Computed values

Calculations on the Sc-Si pair (ScHf–SiHf) in m-HfO2 (charge -2, C1 symmetry, local vibrational mode: the highest of 2, mainly a stretch of O-Si) with DFT-r2SCAN yield a squared amplitude of the normalised mass-weighted eigenvector on one O atom at a distance of 1.65 Å from the defect Si of 0.71, a mode kinetic energy fraction on the defect Si of 0.17 and a squared amplitude of the normalised mass-weighted eigenvector on one O atom at a distance of 1.68 Å from the defect Si of 0.04. With HSE06 on r2SCAN geometries, we obtain for N-site-doped AlN (P63mc, [O]/([O]+[N]) = 6.25%, N_O = 3.0×10²¹ cm⁻³) (regularly spaced neutral dopants, constrained to the pristine r2SCAN cell, no SO coupling) (remark: not checked against measurements; its carriers are neither clearly free nor bound) a valence-band shift ΔE_v relative to the undoped crystal, aligned at the host cores of -0.142 eV, a spectral weight retained by the valence band edge of 96 % and an oxygen character of the valence band edge of 1.5 %. With r2SCAN+rVV10 on rev-vdW-DF2 geometries, we obtain for an ordered monolayer of the silanetriol C11H27NO3Si (O-H* + R-Si(OH)3 → O-Si(OH)2R* + H2O, R = 11-aminoundecyl) on α-quartz SiO2(0001) slab with a geminal hydroxyl coverage of 9.7 OH/nm² (molecular coverage 3.25 nm⁻², 2 per periodic cell) (remark: not checked against measurements; the silanes aren't cross-linked) a ΔE_rxn per molecule (vs uncoated surface + gas, negative if favourable) of -1.42 eV. With ωB97M-V//r2SCAN+rVV10, we obtain for the ligand transfer F* + AlCl(CH3)2 → Cl* + AlF(CH3)2, which hands Cl to a top Ga atom (originally bonded to 5 F; already with 1 Cl in place of as many F) on GaF3(01-12) surface at its five-coordinated site (in-plane supercell area: 2.01 nm2) (remark: not checked against measurements; other bonds change too; the ligand ends on another atom) a reaction energy from the separated reactants to the separated products of -0.66 eV. With ωB97M-V//ωB97X-D3(BJ), we obtain for the gas-phase formation of CrO2ClI and AlClI2 from CrO2Cl2 and AlI3 via ligand exchange (remark: not checked against measurements) a 298 K reaction enthalpy of -21.5 kJ mol⁻¹, a Gibbs free energy of reaction at 100 °C and 1 bar of -28.6 kJ mol⁻¹, a Gibbs free energy of reaction at 200 °C and 1 bar of -30.6 kJ mol⁻¹, a Gibbs free energy of reaction at 300 °C and 1 bar of -32.7 kJ mol⁻¹ and a Gibbs free energy of reaction at 400 °C and 1 bar of -34.9 kJ mol⁻¹. Calculations on CHNH2(a) → NH2(a) + CH(a) at the Al-terminated NiAl(100) surface with optB88-vdW//rev-vdW-DF2 (remark: not checked against measurements) yield an energy change of the surface reaction, each species adsorbed on its own of -1.44 eV. Calculations on Ge hopping between interstitial positions in Ta2AlC (P6_3/mmc) with DFT-r2SCAN yield a local magnetic moment on Ge in the most stable configuration of 0 μ_B, a defect relaxation volume in the ground state of 11.9 Å³, a d_min(Ge-Al) in the lowest-energy configuration of 2.35 Å and a d_min(Ge-Ta) in the lowest-energy configuration of 2.79 Å. With DFT-HSE06, we obtain for the Al-Al pair (AlSi–AlSi) in beta-Si3N4 (charge -1, spin 1/2, about Cs symmetry, nucleus: N with 1 Si at 1.73 Å and 2 Al at 1.87 Å, with the most spin) a ¹⁴N A-tensor eigenvalue of smallest magnitude of -13.4 MHz, a ¹⁴N HFC principal value A_ii (second largest in magnitude) of -13.6 MHz, an A(¹⁴N) principal value (largest in magnitude) of 96.1 MHz and a part of the ¹⁴N hyperfine constant a_iso due to core-electron spin polarization of -36.1 MHz. With r2SCAN+rVV10 + harmonic transition-state theory on rescaled r2SCAN geometries and vibrations, we obtain for Cl hopping between interstitial positions in PtAl2 (Fm-3m) (lowest-energy state has Cl occupying a Pt site with that Pt displaced, partial pressures of HCl and H2 both 1 bar, assuming dilute solution and no compound) (remark: not checked against measurements; the lowest interstitial has a host atom off its site, which may take a high barrier to reach; in the undisturbed crystal it would dissolve less, bind to vacancies much more strongly and perhaps move faster; an unconverged hop may be higher; reaching this path from the most stable site may cost more) a log10 permeability in atoms/(m·s) at 100 °C of -29.5, a log10 permeability in atoms/(m·s) at 400 °C of -8.4 and a log10 permeability in atoms/(m·s) at 800 °C of 1.5. Calculations on an O atom (bonded to 1 Ga and 2 Zn; 2.87 Å from the defect) at an O vacancy holding two H (charge 0; as two H on metals; the missing O was bonded to 2 In, 1 Ga and 1 Zn; nearest metals Zn at 2.1 Å, Ga at 2.1 Å, In at 2.2 Å, In at 2.3 Å and In at 3.4 Å) in amorphous multicomponent oxide with In, Ga and Zn cations in a mole ratio of 5:1:3 with DFT-r2SCAN (remark: such values missed their lab check; a learned potential made the glass; the sign means little, as η is near 1) yield a ¹⁷O quadrupolar coupling constant C_Q of 4.23 MHz and an electric field gradient asymmetry parameter of 0.92. With RPBE//r2SCAN+rVV10, we obtain for the reaction Mn(OH)* + Cl* → Mn vacancy + MnCl(OH)(g) at a top Mn atom (originally bonded to 5 Cl) on MnCl2(10-14) (1.58 nm² cell) (remark: not checked against measurements) an energy change on desorption of the etch product of 1.55 eV. With r2SCAN+rVV10, we obtain for wurtzite AlN with Ca on 16.7% of the cation sites and Hf on 16.7% of the cation sites ((0001) film at 0% biaxial strain, one quasi-random Al32Ca8Hf8N48 cell, uniform polarization reversal through the layered hexagonal structure) an average relative displacement of anions and cations on polarization reversal of 1.120 Å and an anion effective charge Z_eff averaged over its displacement of -3.03 e. With G0W0@ωB97X-D3(BJ)//ωB97X-D3(BJ), we obtain for gaseous IrO2F (name: fluorodioxoiridium) (remark: not checked against measurements) an IE of occupied level 13, numbered from the top with degenerate levels merged of 36.5 eV. Calculations on the Al-Ca pair (AlGa–CaGa) in GaN (charge 0, spin 1/2, about C1 symmetry, nucleus: Al with 4 N at 1.84 to 1.91 Å, part of the defect, 5.34 Å from the atom with the most spin) with PBEsol on HSE06 geometries (remark: the isotropic part lacks core polarization) yield an a_iso(²⁷Al) of -1.46 MHz and an axial part b of the aluminum-27 hyperfine interaction (A∥ = A_iso + 2b) of 0.12 MHz. With LAK on r2SCAN geometries, we obtain for an O atom (bonded to 2 In and 1 Ga; 3.34 Å from the defect) (the lower in coupling of 2 such) at an O vacancy with one H 3.4 Å away (charge -1; as H on metal; the missing O was bonded to 3 In and 1 Ga; the metals nearest to the vacant site are In at 1.5 Å, In at 2.0 Å, Ga at 2.2 Å, In at 3.3 Å and Ga at 3.6 Å) in non-crystalline In-Ga oxide of metal composition In:Ga = 1:1 (remark: such values missed their lab check; a learned potential made the glass; metals trap two of the electrons, and in HSE06 such forms are almost never as stable as charge +1) a ¹⁷O quadrupolar coupling constant C_Q of -4.22 MHz. Calculations on a Ga atom (bonded to 5 O; 3.35 Å from the defect) at interstitial H (charge -1; as a hydroxyl; nearest metals Ga at 2.4 Å, Zn at 2.4 Å, Zn at 2.5 Å, Ga at 3.0 Å and Ga at 3.4 Å) in amorphous Ga-Zn oxide (Ga:Zn = 2:1) with LAK on r2SCAN geometries (remark: such values missed their lab check; a learned potential made the glass; metals trap two of the electrons; includes a lasting rearrangement of the glass; the sign means little, as η is near 1) yield a ⁷¹Ga quadrupolar coupling constant C_Q of 20.4 MHz. With r2SCAN with semicore states, we obtain for a Zn atom (bonded to 4 O at 1.86 to 2.03 Å) in non-crystalline In-Zn oxide of metal composition In:Zn = 1:2 (non-defective cell, melt-quench realization 6) (remark: such values missed their lab check; a learned potential made the glass) a zinc-67 quadrupolar coupling C_Q of 30.5 MHz. Calculations on the aqueous oxidation of the Si-Si bond of Si(SiH3)(OH)2-SiH3 (a cluster model of silicon) by HO2⁻ (1 further explicit water, etchant at 1 mol/L, multistep oxidation) with ωB97M-V/SMD//B3LYP-D4 (remark: this method missed its lab check; with so few waters the separated reactants lie too high, so the etchant seems too reactive) yield a Gibbs free energy of the reactant complex relative to the separated reactants at 25 °C of -10.5 kJ mol⁻¹, a Gibbs free energy change for forming the intermediate adduct from the separated reactants at 25 °C of -10.8 kJ mol⁻¹, a free energy of the second transition state (Si–O bond forming, Si–Si and O–O bonds breaking, hydrogen transfer) with respect to the isolated reactants at 25 °C of 4.5 kJ mol⁻¹ and a relative Gibbs energy of the post-reaction complex (25 °C, separated reactants as zero) of -557.9 kJ mol⁻¹. With PBE0-D3(BJ)//ωB97X-D3(BJ), we obtain for the gas-phase dissociation V(SiMe3)Cl3 → VCl3 + SiMe3 (remark: not checked against measurements) a bond dissociation energy D_0 of 1.64 eV. Calculations on the inter-triangle Si-O bond of SiF-O at a corner of prism Si6O9 (other corners H, modelling SiO2), cleaved by H3PO4 in water (associative attack at 1 molar etchant, with 3 more water molecules included explicitly) with ωB97M-V/SMD//B3LYP-D4 (remark: this method missed its lab check; the vibrations don't confirm a saddle) yield a ΔG(TS4) vs. separated reactants (Si–O cleavage, 25 °C) of 66.9 kJ mol⁻¹. With DFT-r2SCAN, we obtain for vacancy-assisted Ir migration in Ni2Al3 (P-3m1) (substitutional on the Al site, paired with V_Al) (remark: not checked against measurements; activation energies built on it missed their lab check) an E_m in the (001) plane of 1.53 eV, an upper bound on the migration barrier for three-dimensional diffusion of 1.79 eV and a highest transition-state energy among the impurity hops, referenced to the ground-state impurity–vacancy complex of 1.53 eV. Calculations on the surface dissociation step SiI2CH3* + * → SiICH3* + I* on Si/Ti-terminated Ti5Si3(0001) with harmonic transition-state theory on rev-vdW-DF2 (remark: this method missed its lab check on barriers; the program warned about an electronic state; no saddle was found on the path) yield a log10(k_1/s⁻¹), forward step, T = 200 °C of 5.8, a log10(k_1/s⁻¹), forward step, T = 300 °C of 7.3, a log10(k_1/s⁻¹), forward step, T = 400 °C of 8.3 and a log10 of the reverse rate coefficient in s⁻¹ per surface site at 300 °C, for unit coverages of the reacting species of -3.6. Calculations on the Si2H6* → SiH3SiH2* + H* reaction on tmm-precovered (2.1 tmm/nm²) RuSi(110) of CsCl type with Ru/Si termination (0.97 nm² cell, tmm: trimethylenemethane) with RPBE//rev-vdW-DF2 (remark: an adsorbate has partly split; it may split as it lands) yield an E_TS − E_IS, with the adsorbed reactant as initial state of 0.55 eV. With DFT-r2SCAN, we obtain for the Ge-N pair (GeY–NO) in cubic Y2O3 (Ia-3) (charge -2, C1 symmetry, atom: the defect's N, with 1 Ge and 3 Y as neighbours) a highest local vibrational mode (LVM) frequency with only this atom allowed to move of 650 1/cm, a second-highest vibrational wavenumber from the single-atom partial Hessian (all other atoms frozen) of 482 1/cm and a single-atom vibrational frequency in the softest direction with all other atoms frozen of 429 1/cm. With DFT-r2SCAN, we obtain for Re on the In site (ReIn) in InP (total magnetic moment 1 μB for q = +1 and 0 μB for q = 0) (remark: from an extrapolated curve; such barriers missed their lab check, and real ones can be far lower) a classical hole trapping barrier from configuration-coordinate potential energy curves, defect charge 0 before capture of 0.27 eV. Calculations on an O atom (bonded to 2 In and 1 Ga; 3.85 Å from the defect) at an O vacancy (charge 0; the missing O was bonded to 2 In and 2 Ga; nearest metals Ga at 1.0 Å, Ga at 2.2 Å, In at 2.2 Å, In at 2.8 Å and Ga at 3.2 Å) in non-crystalline In-Ga oxide of metal composition In:Ga = 1:5 with HSE06 on r2SCAN geometries (remark: such values missed their lab check; a learned potential made the glass) yield a ¹⁷O quadrupolar coupling constant C_Q of 4.50 MHz. Calculations on an O atom (neighbours Ga at 1.80 Å (which has 4 O), Ga at 1.83 Å (4 O); 2.47 Å from the defect) at interstitial H (charge -1; as H on metal; nearest metals Ga at 1.6 Å, Ga at 1.6 Å, Ga at 2.9 Å, Ga at 3.0 Å and Ga at 3.3 Å) in amorphous Ga-Zn oxide (Ga:Zn = 5:1) with r2SCAN ΔSCF (remark: not checked against measurements; a learned potential made the glass; usually not the lowest form at this charge; without the cell's charged background, about 0.2 eV higher per unit of positive charge) yield a core-electron binding energy shift ΔCEBE of O 1s from the O mean in the defect-free film of -1.41 eV. Calculations on C-covered Rh(100) surface (atomic C adlayer) (periodic surface cell of 1.16 square nanometres) with rev-vdW-DF2 yield a work function at a coverage of 0.9 per nm² of 5.42 eV, a layer-averaged Bader charge of the adsorbates at a surface density of 0.9 nm⁻² of -0.55 e, a work function at a coverage of 3.4 per nm² of 5.57 eV, a layer-averaged Bader charge of the adsorbates at a surface density of 3.4 nm⁻² of -0.56 e, a work function at a coverage of 5.2 per nm² of 5.68 eV and a layer-averaged Bader charge of the adsorbates at a surface density of 5.2 nm⁻² of -0.54 e. Calculations on the reaction N(surface) + 1/2 O2(g) → O(surface) + 1/2 N2(g) on initially pristine ZrN (100), with 2.4 N per nm² replaced by O (in-plane supercell area: 0.84 nm2) with r2SCAN+rVV10 (remark: not checked against measurements) yield an average reaction energy from zero to this coverage of -1.82 eV. Calculations on silicon-doped GaAlAs2 (P-4m2) with [Si_Al] = 1.4×10²¹ cm⁻³ (12.5% of that sublattice) (ordered-alloy model without spin-orbit coupling, periodic arrangement of neutral dopant atoms, undoped bulk r2SCAN cell dimensions) with LAK on r2SCAN geometries (remark: not checked against measurements) yield a valence-band shift ΔE_v relative to the undoped crystal, aligned at the host cores of -0.071 eV, a spectral weight retained by the valence band edge of 99 %, a silicon character of the valence band edge of 0.8 %, a change in CBM energy due to doping, with the host atom cores as reference of -0.098 eV, an unfolded spectral weight of the conduction band minimum of 97 % and a projection of the CBM state onto Si of 2.2 %. With DFT-PBEsol, we obtain for layered hexagonal (held flat) GaN with Mg on 8.33% of the cation sites and Ti on 8.33% of the cation sites (clamped to the wurtzite phase's (0001) plane at +2% biaxial strain, one quasi-random Ga40Mg4Ti4N48 cell) (remark: not checked against measurements) an a-axis length of 3.273 Å and a unit-cell edge c of 4.763 Å. Calculations on a perovskite cell of 8 BaTiO3 units with co-substitution of 6 Ba by Nd and 6 Ti by Al (one quasi-random cell, stress-free, space group Ama2) with r2SCAN+rVV10 (remark: not checked against measurements) yield an effective CN of Nd atoms of 10.5, a largest neodymium shift from the ideal position of 0.13 Å, a mean aluminum–ligand distance of 1.911 Å, a shortest Al–X bond (X = any bonded atom) of 1.892 Å, an effective CN of Al atoms of 6 and a largest aluminum shift from the ideal position of 0.03 Å.